gaseous YH2(OH)⁺, doublet, rearranged, cation of: dihydrido(hydroxo)yttrium / ωB97X-D3(BJ) / minimum interatomic separation between Y and H: 2.516 angstrom / Y–O distance: 1.913 angstrom